First-principles data

Within PBEsol, the band of the O-H stretch of weakly hydrogen-bonded OH bonded to Si (the 2nd highest in wavenumber of 3 such; one mode per cell) at the reacting site after the step Hf-O-H* + ZrCl4 → Hf-O-ZrCl3* + HCl (earlier: HfCl4 binds at O-H and loses Cl as HCl, then H2O replaces the grafted group's Cl with OH, releasing HCl (three times)) on α-cristobalite SiO2(101) with 4.9 single silanols per nm² (1.6 nm² cell) (remark: not checked against measurements; the product may have lower forms) is found to have an IR band intensity per simulation cell (electric field along the surface normal) of 210 km/mol.